First-principles data

Crystal, Space group, Case, Method, Remark, Result, experiment
orthorhombic HgCdS2, Pna21, "S-on-Cd antisite, in the growth regime where the defect forms most readily", r2SCAN+rVV10 with HSE06 band edges, further charges may be stable, formation energy in the +3 charge state with the Fermi level at the valence band maximum 0.86 eV; formation energy in the +2 charge state with the Fermi level at the valence band maximum 0.68 eV; formation energy in the +1 charge state with the Fermi level at the valence band maximum 1.04 eV; formation energy in the 0 charge state with the Fermi level at the valence band maximum 1.71 eV, -
cubic Ga4Sb3As, P-43m, "(110) face, Ga2SbAs-terminated, with Ga2Sb2 beneath, from the bulk band edges", r2SCAN+rVV10, -, CBM depth below vacuum 4.57 eV, -
La4Ti3O12, R-3, "(0001) surface, ending in La over 3 O", DFT-r2SCAN, -, directionally averaged tensile surface stress -0.7 N/m, -
cubic Ni (nickel), Fm-3m, -, DFT-r2SCAN, -, magnetisation μ0M 0.82 T; spin polarisation at the Fermi level -76 %, "saturation magnetisation = 0.641 T (fcc, 0 K, bulk)"
zinc-blende gallium(III) arsenide, F-43m, N at the As position neighboring Se at the As position, DFT-HSE06, the host may rearrange around N_As–Se_As(-1), "pair binding energy ((N_As-Se_As) (q = -1) formed from N_As (q = 0) + Se_As (q = +1) + 2 e⁻, energy released on pairing) 0.06 eV", -
cubic Mg3CdTe4, P-43m, "Te diffusing interstitially, path: the easiest that leads in all three directions", r2SCAN+rVV10 on a learned potential's paths, -, migration energy for three-dimensional diffusion 0.34 eV, -
triclinic Ge4SeS3, P-1, N at the Se position, DFT-HSE06, further charges may be stable, photoluminescence linewidth at room temperature for recombination of a conduction-band electron with the defect in charge state 0 0.34 eV, -
monoclinic BaPd2S4, P21/m, "(001) face, terminated by a half layer of Ba2S2, with S beneath", DFT-r2SCAN, -, "surface relaxation Δz of the outer S atoms (relative to the slab center, outward positive) 0.07 Å; surface relaxation Δz of the outer Ba atoms (relative to the slab center, outward positive) -0.39 Å", -
V0.25Mn0.75O2, P42/mnm, random alloy, r2SCAN+U, -, mean magnitude of ms(Mn) inside atomic spheres 2.55 μB; mean magnitude of ms(V) inside atomic spheres 0.78 μB, -
CuInTe2, I-42d, Te vacancy, r2SCAN+rVV10 with HSE06 band edges, -, transition level ε(0/1-) measured from the VBM 0.81 eV; transition level ε(0/1-) measured down from the CBM 0.21 eV; transition level ε(1-/2-) measured from the VBM 0.93 eV; transition level ε(1-/2-) measured down from the CBM 0.09 eV, -
monoclinic HfI4 (hafnium(IV) iodide), C2/c, "H interstitial, in the growth regime where the defect forms most readily", r2SCAN+rVV10 with HSE06 band edges, -, defect formation enthalpy with the Fermi energy at midgap 1.79 eV, -
orthorhombic SrGd2O4, Pnma, -, DFT-r2SCAN, -, shortest Gd–O distance 2.24 Å; shortest Sr–O distance 2.63 Å, -